Calculated properties

At the DD-PBE0 level, an O vacancy holding one H in amorphous In-Al-Zn oxide (In:Al:Zn = 3:1:2) (12 sampled sites that can trap electrons, Fermi level at the conduction band minimum) (remark: a learned potential made the glass; not checked against measurements) shows a site fraction with stable q = +1 of 100 %.